Computed values

Crystal	Case	Functional	Remark	Net Ir growth per cycle (200 °C) [atoms/nm²]
Ir growth on Ir(211) by thermal ALD with alternating Ir(C2H4)2Cp and N2H4 pulses	doses: 10 Pa for 2 s then 100 Pa for 10 s, with 5 s purges	a mean-field microkinetic model on RPBE//rev-vdW-DF2 (worse than guessing on published processes)	this model missed its lab check; every site acts as a step edge in the model; the precursor already loosens a ligand as it lands; the model has no sink for the precursor's carbon, so any that stays limits growth; no growth of Ir, with solid C favoured; that may be false, as this functional puts deposition too far uphill; not yet steady; a gap in growth may be false, as a full layer can jam in the model	0.044